Computed values

compound & system & theory & remark & energy relative to the polar orthorhombic Pca2_1 phase [meV per formula unit] \\
\hline
Sn:HfO2 in the non-polar Pbcn phase, 25% Sn on cation sites & stress-free, Hf24Sn8O64 SQS supercell, one configuration & GGA-PBEsol & not checked against measurements & -20.3 \\
antipolar Pbca phase of HfO2 with 3.12% of the cations replaced by La, another 3.12% by Al and 1.56% of the O atoms removed for charge compensation & stress-free, Hf30LaAlO63 SQS supercell, one configuration & GGA-PBEsol & not checked against measurements & -18.8 \\
P21/c ZrO2 with 6.25% of the cations replaced by B, charge-balanced by O vacancies at 1.56% site concentration & stress-free, Zr30B2O63 SQS supercell, one configuration & GGA-PBEsol & not checked against measurements & -62.6 \\
lanthanum- and fluorine-doped tetragonal HfO2 (space group P42/nmc) with La on 3.12% of the cation sites and F on 1.56% of the anion sites & stress-free, Hf31LaO63F SQS supercell, one configuration & r2SCAN+rVV10 & this method missed its lab check & 71.9 \\
Ce-substituted Pbca Hf0.5Zr0.5O2 (antipolar orthorhombic), Ce/(all cations) = 12.5% & stress-free, Hf14Zr14Ce4O64 SQS supercell, one configuration & r²SCAN & not checked against measurements & -3.2 \\
monoclinic (P21/c) HfO2 where Al and Ce occupy 6.25% and 3.12% of the cation sites and compensating vacancies occupy 1.56% of the O sites & stress-free, Hf29Al2CeO63 SQS supercell, one configuration & r²SCAN & not checked against measurements & -47.4 \\
charge-compensated Co-doped tetragonal HfO2 (P42/nmc) with Co on 6.25% of cation sites and vacancies on 3.12% of O sites & stress-free, Hf30Co2O62 SQS supercell, one configuration & r²SCAN & the same calculation in r2SCAN+rVV10 missed its lab check; the tetragonal cell is distorted, and is tetragonal only on average & 18.8 \\
Ti-substituted Pbca ZrO2 (antipolar orthorhombic), Ti/(all cations) = 12.5% & stress-free, Zr28Ti4O64 SQS supercell, one configuration & HSE06 on r2SCAN+rVV10 geometries & not checked against measurements & 4.4 \\
C-doped m-HfO2 (P21/c), 3.12 cat% C & stress-free, Hf31CO64 SQS supercell, one configuration & r²SCAN & not checked against measurements & -63.6 \\
P42/nmc-phase Hf0.5Zr0.5O2 with 6.25% Gd and 3.12% Ge cation substitution, compensated by vacancies on 1.56% of the O sites & stress-free, Zr15Hf14Gd2GeO63 SQS supercell, one configuration & GGA-PBEsol & the same calculation in r2SCAN+rVV10 missed its lab check & -12.1 \\
antipolar orthorhombic (Pbca) HfO2 with Si on 6.25% of the cation sites, with the dopants filling adjacent cation planes in turn, normal to the polar phase's b axis & stress-free, Hf30Si2O64 cell & r²SCAN & not checked against measurements & 46.6 \\
antipolar orthorhombic (Pbca) Hf0.5Zr0.5O2 with Mn on 9.38% of the cation sites and compensating vacancies on 4.69% of the O sites & stress-free, one quasi-random Zr15Hf14Mn3O61 cell & GGA-PBEsol & not checked against measurements & -13.8 \\
P21/c Hf0.5Zr0.5O2 with 18.8% of the cations replaced by Sb, charge-balanced by O vacancies at 4.69% site concentration & stress-free, Hf13Zr13Sb6O61 SQS supercell, one configuration & DFT-LDA & not checked against measurements & 3.2 \\
antipolar orthorhombic (Pbca) ZrO2 with Si on 6.25% of the cation sites, with the dopants filling adjacent cation planes in turn, normal to the polar phase's c axis & relaxed lattice, Zr30Si2O64 simulation cell & r2SCAN+rVV10 & not checked against measurements & -0.3 \\
antipolar o-ZrO2 (Pbca) with 3.12% of cation sites occupied by Ca and 3.12% by Mo & stress-free, Zr30CaMoO64 SQS supercell, one configuration & r²SCAN & not checked against measurements & -9.3 \\
tetragonal polymorph of ZrO2 (P42/nmc) with tin replacing 3.12% of the host cations & stress-free, Zr31SnO64 SQS supercell, one configuration & DFT-LDA & the same calculation in r2SCAN+rVV10 missed its lab check & 9.6 \\
P42/nmc-phase HfO2 with 6.25% Al and 3.12% Ti cation substitution, compensated by vacancies on 1.56% of the O sites & stress-free, Hf29Al2TiO63 SQS supercell, one configuration & GGA-PBEsol & the same calculation in r2SCAN+rVV10 missed its lab check; the tetragonal cell is distorted, and is tetragonal only on average & -0.2 \\
monoclinic P21/c phase of ZrO2 with 3.12% uncompensated vacancies on the O sublattice & relaxed lattice, Zr32O62 simulation cell & HSE06 on r2SCAN+rVV10 geometries & not checked against measurements & -53.9 \\
tetragonal (P42/nmc) Hf0.5Zr0.5O2 with Ce on 6.25% of the cation sites & stress-free, one quasi-random Hf15Zr15Ce2O64 cell & GGA-PBEsol & the same calculation in r2SCAN+rVV10 missed its lab check & 37.5 \\
monoclinic (P21/c) HfO2 with B on 6.25% of the cation sites and compensating vacancies on 1.56% of the O sites & stress-free, one quasi-random Hf30B2O63 cell & HSE06 on r2SCAN+rVV10 geometries & not checked against measurements & -69.7 \\
antipolar o-ZrO2 (Pbca) doped with 3.12 cat.% Gd and with F on 1.56% of the anion sites & stress-free, Zr31GdO63F SQS supercell, one configuration & GGA-PBEsol & not checked against measurements & -9.9 \\
P42/nmc-phase ZrO2 with 6.25% Al and 3.12% Ce cation substitution, compensated by vacancies on 1.56% of the O sites & stress-free, Zr29Al2CeO63 SQS supercell, one configuration & GGA-PBEsol & the same calculation in r2SCAN+rVV10 missed its lab check & -25.6 \\
non-polar orthorhombic (Pbcn) HfO2 with N on 9.38% of the anion sites and compensating vacancies on 4.69% of the O sites & relaxed lattice, Hf32O55N6 simulation cell & r2SCAN+rVV10 & not checked against measurements & 167.9 \\
P21/c ZrO2 with 18.8% of the cations replaced by Sb, charge-balanced by O vacancies at 4.69% site concentration & stress-free, Zr26Sb6O61 SQS supercell, one configuration & r2SCAN+rVV10 & not checked against measurements & 7.3 \\